DFT results

Within r2SCAN, Hf4CuZnGa2 (space group R-3m) is found to have a formation enthalpy of -0.30 eV per atom.
Within RPA@PBEsol, CsCl-type VRu (remark: doubtful: it includes the strain energy of another functional's geometry) is found to have a formation enthalpy of -0.27 eV per atom.
NaAgCdSe2 (space group P3m1) was studied in HSE06, where its computed bandgap energy equals 0.72 eV.
Co4Fe2AlGa (space group P4/mmm) (superlattice period 1 + 1) was studied in PBEsol, where its computed bandgap energy equals 0.00 eV.
ZrTaV4 (space group F-43m) (superlattice period 1 + 1) was studied in vdW-DF2, where its formation enthalpy equals 0.00 eV per atom.
Within r2SCAN, Ti2Cr (space group I4/mmm) is found to have a unit-cell parameter a of 3.073 Å, a c of 9.608 Å, a crystal density of 5.409 g/cm^3, a mean nearest-neighbour (NN) spacing of 2.587 Å and a mean separation ⟨d⟩ between chromium and its 8 closest neighbors of 2.587 Å.
Within SCAN, BaSrOTe (space group P4/nmm) (superlattice period 1 + 1) is found to have a m_h* (harmonic average over directions) of 0.820 m0.
Sr2CaMgPb2 (space group Pmc21) (superlattice period 1 + 1) was studied in r2SCAN (remark: doubtful: the gap is so narrow that the bands may be inverted), where its m_e* equals 0.50 m0.
Within r2SCAN+rVV10, AlGaB2N3Sb (space group R3m) (superlattice period 1 + 1) is found to have a DOS near E_F (about ±0.4 eV) of 0.094 states/eV per atom.
Within LDA, Ag2AuIn (space group P3m1) is found to have a DOS near E_F (about ±0.4 eV) of 0.229 states/eV per atom, a shear modulus (VRH average) of 29.55 GPa, a Young's modulus (Voigt–Reuss–Hill average) of 82.00 GPa, a stiffness matrix element C11 of 156.7 GPa, a stiffness matrix element C12 of 110.1 GPa and a stiffness matrix element C13 of 94.62 GPa.
Hf3Zr3CN (space group P3) (1 + 1 superlattice) was studied in PET-OMAD-S (machine-learned potential), where its mean atomic volume equals 17.6 A^3/atom.
ZrTl3Cd3 (space group R-3m) (superlattice period 1 + 1) was studied in r2SCAN, where its computed bandgap energy equals 0.00 eV.
Within LAK, Hf2Ga (space group I4/mcm) (remark: doubtful: it includes the strain energy of another functional's geometry) is found to have a formation enthalpy of -0.43 eV per atom.
Ca4AgAuO6 (space group C2/m) (superlattice period 1 + 1) was studied in r2SCAN, where its mean separation ⟨d⟩ between silver and its 4 closest neighbors equals 2.250 Å and its mean separation ⟨d⟩ between gold and its 4 closest neighbors equals 2.208 Å.
MoGeO2 (space group R-3m) was studied in r2SCAN, where its formation enthalpy equals -1.32 eV per atom.
AuSn2 (space group Fm-3m) was studied in SevenNet-l3i5 (machine-learned potential), where its stiffness matrix element C11 equals 65.12 GPa, its stiffness matrix element C12 equals 53.60 GPa and its stiffness matrix element C44 equals -2.67 GPa.